Computed values

1. cleavage of Ti(CH<sub>2</sub>)Cl<sub>3</sub>* into TiCl<sub>3</sub>* and CH<sub>2</sub>* on γ-TiAl(110) terminated by Al: RPBE//rev-vdW-DF2 (remark: this method puts whole depositions too far uphill; may include the slab's own magnetism) reaction energy (each species adsorbed separately) -0.33 eV